DFT results

polar orthorhombic (Pca21) ZrO₂ with Ce on 12.5% of the cation sites, Zr₂₈Ce₄O₆₄ SQS (one configuration), (001) film, in-plane strain 0% biaxial, single domain, long axis labelled 1, polarization axis labelled 3 with its sense taken from the fluorite parent; r2SCAN+rVV10 (remark: not checked against measurements); clamped-film piezoelectric coefficient d33,f along the film normal: -5.00 pm/V
monoclinic HfO2 (P21/c), N on O's site, on the O site with 4 Hf neighbours at a mean 2.20 Å, net spin 1 μB at charge 0 and 0 μB at charge -1, in a metastable form at charge 0; r2SCAN (remark: one charge is never the lowest (negative U); such barriers missed their lab check, and real ones can be far lower); classical electron capture barrier at charge 0 from the configuration coordinate diagram: 1.41 eV
TS of HfI₄(g) + Si(OOH)(OSiH₃)₃(g) → Hf(OOSi(OSiH₃)₃)I3(g) + HI(g), singlet path; second reactant: a molecular model of a hydroperoxide; surface modeled: silica; ωB97X-D3(BJ) (remark: another of the model's groups binds in the highest saddle, which may lie too low); breaking hafnium–iodine bond distance: 3.06 Å; Mayer bond order of the breaking Hf–I bond: 0.44; breaking hydrogen–oxygen bond distance: 1.50 Å; Mayer bond order of the breaking H–O bond: 0.19; bond-forming Hf···O distance: 2.14 Å; Mayer bond index for the forming Hf-O bond: 0.56
[Fe(C₂O₄)₂(H₂O)₂]− in water, octahedral, sextet, ligand bound by 4 carboxyl O; ligand, in any protonation state: oxalate; ωB97M-V/SMD//B3LYP-D4 with 12 explicit outer waters; total outer-water charge (IAO): -0.03 e